DFT results

Task: estimate the r2SCAN meta-GGA result for alpha′-InAg3 (+1.12% shear deformation between [001] and [110]).
Answer: mean nearest-neighbour (NN) spacing 2.950 Å, minimum distance from In to its nearest neighbors 2.950 Å and maximum first-shell In–neighbour separation r_max 2.973 Å

Q: What does r2SCAN meta-GGA give for 8H-silicon carbide (uniaxially strained by +3% along [1-100], zero transverse strain)?
A: The mean nearest-neighbour (NN) spacing is 1.895 Å, the minimum distance from Si to its nearest neighbors is 1.893 Å and the maximum first-shell Si–neighbour separation r_max is 1.925 Å.

Task: estimate the r2SCAN meta-GGA result for RuMo3CN in Imm2 (on the lattice of TiMo3CN).
Answer: mean nearest-neighbour (NN) spacing 2.048 Å and avg. NN distance at the Ru site (3 neighbors) 2.104 Å

Q: What does r2SCAN meta-GGA give for CaSbO2Cl in P21/m, no. 11 (+2% equibiaxial strain in (001), other strain components zero)?
A: The mean nearest-neighbour (NN) spacing is 2.236 Å, the minimum distance from O to its nearest neighbors is 1.962 Å and the maximum first-shell O–neighbour separation r_max is 2.212 Å.

Task: estimate the GGA-PBEsol result for YCo2Ag in P4/mmm (on the lattice of ScCo2Ag).
Answer: mean nearest-neighbour (NN) spacing 2.668 Å and avg. NN distance at the Y site (12 neighbors) 2.691 Å

Task: estimate the r2SCAN meta-GGA result for Bi3Al2Ga in Pmn21, no. 31 (fixed GaAl2Sb3 cell).
Answer: mean nearest-neighbour (NN) spacing 2.665 Å and avg. NN distance at the Bi site (4 neighbors) 2.669 Å

Q: What does r2SCAN meta-GGA give for ordered MgS0.5Se0.5 in P-4m2, no. 115 (fixed Pt2SSe cell)?
A: The mean nearest-neighbour (NN) spacing is 2.360 Å and the avg. NN distance at the Mg site (4 neighbors) is 2.381 Å.

Q: What does r2SCAN meta-GGA give for wurtzite magnesium selenide (+2% equibiaxial strain in (0001), other strain components zero)?
A: The mean nearest-neighbour (NN) spacing is 2.606 Å, the minimum distance from Se to its nearest neighbors is 2.606 Å and the maximum first-shell Se–neighbour separation r_max is 2.612 Å.

Task: estimate the r2SCAN meta-GGA result for Pt3Mg2Si in R-3m, no. 166 (fixed Mg2Ni3Si cell).
Answer: mean nearest-neighbour (NN) spacing 2.448 Å and avg. NN distance at the Pt site (12 neighbors) 2.602 Å

Q: What does HSE06 hybrid DFT give for Li5NBr2 in Immm, no. 71 (+3.38% shear deformation between [010] and [100])?
A: The mean nearest-neighbour (NN) spacing is 2.085 Å, the minimum distance from Br to its nearest neighbors is 2.616 Å and the maximum first-shell Br–neighbour separation r_max is 2.752 Å.

Task: estimate the r2SCAN meta-GGA result for PbSn2SiO8 in C2/m, no. 12 (fixed Sn2GeSiO8 cell).
Answer: mean nearest-neighbour (NN) spacing 1.853 Å and avg. NN distance at the Pb site (6 neighbors) 2.091 Å

Q: What does r2SCAN meta-GGA give for PtPd2Zn in Pmmm (on the lattice of PtPd2Al)?
A: The mean nearest-neighbour (NN) spacing is 2.700 Å and the avg. NN distance at the Zn site (12 neighbors) is 2.747 Å.

Task: estimate the r2SCAN meta-GGA result for Si3C2Ge in I-4m2 (+3% biaxial strain in the (100) plane, other dimensions held).
Answer: mean nearest-neighbour (NN) spacing 2.031 Å, minimum distance from Ge to its nearest neighbors 2.336 Å and maximum first-shell Ge–neighbour separation r_max 2.352 Å

Q: What does r2SCAN meta-GGA give for Cu3Li in Pmm2, no. 25 (fixed PdCu3 cell)?
A: The mean nearest-neighbour (NN) spacing is 2.545 Å and the avg. NN distance at the Li site (12 neighbors) is 2.611 Å.

Q: What does r2SCAN meta-GGA give for In4AgCu in P4/mmm, no. 123 (fixed AuAgIn4 cell)?
A: The mean nearest-neighbour (NN) spacing is 2.822 Å and the avg. NN distance at the Cu site (8 neighbors) is 2.806 Å.

Task: estimate the r2SCAN meta-GGA result for ZnBaBO3F in P-6, no. 174 (+3% equibiaxial strain in (11-20), other strain components zero).
Answer: mean nearest-neighbour (NN) spacing 1.795 Å, minimum distance from B to its nearest neighbors 1.383 Å and maximum first-shell B–neighbour separation r_max 1.385 Å

Q: What does r2SCAN meta-GGA give for Zr3CoNi2Ga3 in P-62m (on the lattice of Zr3CoNi2Al3)?
A: The mean nearest-neighbour (NN) spacing is 2.586 Å and the avg. NN distance at the Ga site (12 neighbors) is 2.830 Å.

Q: What does r2SCAN meta-GGA give for ordered Ga0.25Al0.75As0.5Sb0.5 in P3m1, no. 156 (+1.12% shear deformation between [0001] and [11-20])?
A: The mean nearest-neighbour (NN) spacing is 2.521 Å, the minimum distance from Al to its nearest neighbors is 2.472 Å and the maximum first-shell Al–neighbour separation r_max is 2.669 Å.

Q: What does r2SCAN meta-GGA give for NiPt in R-3m, no. 166 (fixed CuNi cell)?
A: The mean nearest-neighbour (NN) spacing is 2.481 Å and the avg. NN distance at the Pt site (12 neighbors) is 2.487 Å.

Task: estimate the r2SCAN meta-GGA result for famatinite Cu3SbS4 in I-42m, no. 121 (+2.4% equibiaxial strain in (100), other strain components zero).
Answer: mean nearest-neighbour (NN) spacing 2.344 Å, minimum distance from Sb to its nearest neighbors 2.472 Å and maximum first-shell Sb–neighbour separation r_max 2.472 Å

Q: What does r2SCAN meta-GGA give for CeFeGe3 in I4mm (+2% uniaxial strain along [001], other dimensions held)?
A: The mean nearest-neighbour (NN) spacing is 2.441 Å, the minimum distance from Ge to its nearest neighbors is 2.259 Å and the maximum first-shell Ge–neighbour separation r_max is 2.317 Å.

Q: What does r2SCAN meta-GGA give for Zn2Au3Ta in P4/mmm, no. 123 (fixed TaCu3Zn2 cell)?
A: The mean nearest-neighbour (NN) spacing is 2.567 Å and the Au-site bond distance averaged over the first neighbor shell is 2.719 Å.

Task: estimate the r2SCAN meta-GGA result for RuNb2TiN2 in Imm2, no. 44 (fixed TiMo2RuN2 cell).
Answer: mean nearest-neighbour (NN) spacing 2.084 Å and avg. NN distance at the Nb site (3 neighbors) 2.111 Å

Task: estimate the HSE06 hybrid DFT result for NiIrBa2O6 in Fm-3m, no. 225 (+3% equibiaxial strain in (001), other strain components zero).
Answer: mean nearest-neighbour (NN) spacing 2.143 Å